BeNaBN2 in Fmmm, #69, anion: N
functional: r²SCAN
reaction energy for hydrolysis to NH3: -2.41 eV per H₂O